Simulation summary

Q: What does r²SCAN and HSE06 give for Ba₃NbF₁₀ (space group Cmcm)?
A: The strongest infrared line is 459 cm-1, the strongest infrared line's intensity is 578 km/mol, the total infrared intensity is 3646 km/mol and the highest polar longitudinal frequency is 553 cm-1.

Task: estimate the r²SCAN+rVV10 and r²SCAN result for defect chalcopyrite HgGa2Se4 (space group I-4).
Answer: strongest infrared line 234 cm-1, strongest infrared line's intensity 511 km/mol, total infrared intensity 1380 km/mol and highest polar longitudinal frequency 274 cm-1

Task: estimate the r²SCAN and HSE06 result for Ba₂Ru₃O₈ (space group C2/m).
Answer: strongest infrared line 482 cm-1, strongest infrared line's intensity 3930 km/mol, total infrared intensity 12376 km/mol and highest polar longitudinal frequency 670 cm-1

Task: estimate the r²SCAN+U and HSE06 result for ZnFeVO4 (space group C2/m).
Answer: strongest infrared line 412 cm-1, strongest infrared line's intensity 1016 km/mol, total infrared intensity 5401 km/mol and highest polar longitudinal frequency 677 cm-1

Q: What does r²SCAN+U and HSE06 give for Cs₄CdNi₃F₁₂ (space group R3̄m)?
A: The strongest infrared line is 392 cm-1, the strongest infrared line's intensity is 1342 km/mol, the total infrared intensity is 3715 km/mol and the highest polar longitudinal frequency is 464 cm-1.

Q: What does DFT (r2SCAN) give for KZn(HPO₄)(H₂PO₄)·H₂O (space group P1̄)?
A: The strongest infrared line is 2885 cm-1, the strongest infrared line's intensity is 4126 km/mol, the total infrared intensity is 19687 km/mol and the highest polar longitudinal frequency is 3591 cm-1.

Q: What does r²SCAN+rVV10 and r²SCAN give for NaAlI4 (space group Pnma)?
A: The strongest infrared line is 314 cm-1, the strongest infrared line's intensity is 228 km/mol, the total infrared intensity is 855 km/mol and the highest polar longitudinal frequency is 367 cm-1.

Task: estimate the DFT (r2SCAN) result for Y₂AgF₇ (space group R3̄m).
Answer: strongest infrared line 264 cm-1, strongest infrared line's intensity 1144 km/mol, total infrared intensity 2967 km/mol and highest polar longitudinal frequency 575 cm-1

Q: What does DFT (r2SCAN) give for NaYS₂ (space group R3̄m)?
A: The strongest infrared line is 200 cm-1, the strongest infrared line's intensity is 1292 km/mol, the total infrared intensity is 1642 km/mol and the highest polar longitudinal frequency is 332 cm-1.

Q: What does DFT (r2SCAN) give for Sc₂GeO₅ (space group C2/c)?
A: The strongest infrared line is 414 cm-1, the strongest infrared line's intensity is 490 km/mol, the total infrared intensity is 7393 km/mol and the highest polar longitudinal frequency is 871 cm-1.

Task: estimate the r²SCAN+rVV10 and r²SCAN result for Rb₂C₆O₄Br₂·2H₂O (space group P2₁/c).
Answer: strongest infrared line 1548 cm-1, strongest infrared line's intensity 4424 km/mol, total infrared intensity 13452 km/mol and highest polar longitudinal frequency 3645 cm-1

Q: What does DFT (r2SCAN) give for SrCa₂WO₆ (space group R3)?
A: The strongest infrared line is 357 cm-1, the strongest infrared line's intensity is 2688 km/mol, the total infrared intensity is 9625 km/mol and the highest polar longitudinal frequency is 786 cm-1.

Task: estimate the r²SCAN+U and HSE06 result for FeTiF₆ (space group P1̄).
Answer: strongest infrared line 554 cm-1, strongest infrared line's intensity 1027 km/mol, total infrared intensity 3814 km/mol and highest polar longitudinal frequency 718 cm-1

Q: What does r²SCAN and PBEsol+U give for Sr₃Cu₂Fe₂O₅S₂ (space group I4/mmm)?
A: The strongest infrared line is 288 cm-1, the strongest infrared line's intensity is 3837 km/mol, the total infrared intensity is 10422 km/mol and the highest polar longitudinal frequency is 750 cm-1.

Task: estimate the r²SCAN+rVV10 and r²SCAN result for HgCd₃Te₄ (space group P4̄m2).
Answer: strongest infrared line 142 cm-1, strongest infrared line's intensity 333 km/mol, total infrared intensity 1035 km/mol and highest polar longitudinal frequency 163 cm-1

Task: estimate the DFT (r2SCAN) result for Na2SnTeO6 (space group P21/c).
Answer: strongest infrared line 688 cm-1, strongest infrared line's intensity 1244 km/mol, total infrared intensity 6912 km/mol and highest polar longitudinal frequency 814 cm-1